DFT results

PET-OMat-S (machine-learned potential) predicts that LuPt5As (P4/mmm) has a bulk modulus K of 178 GPa.
SevenNet-0 (machine-learned potential) gives rhombohedral C7Si4Zr3 (No. 160) a bulk modulus K of 187 GPa.
DFT (PBEsol) predicts that tetragonal AuCCoLa2 (No. 123) has a bulk modulus K of 104 GPa.
HSE06 hybrid DFT predicts that rhombohedral As2Y3 (No. 166) has a bulk modulus K of 60 GPa.
PET-OMat-S (machine-learned potential) predicts that rhombohedral Hf3Nb2O10 (No. 166) has a bulk modulus K of 245 GPa.
MACE-MPA-0 (machine-learned potential) predicts that tetragonal CdPb3Se4 (No. 123) has a bulk modulus K of 45 GPa.
HSE06 hybrid DFT gives monoclinic La3Ru2Sn3 (No. 12) a bulk modulus K of 67 GPa.
DFT (PBEsol) gives tetragonal FeIr3Zr4 (No. 139) a bulk modulus K of 190 GPa.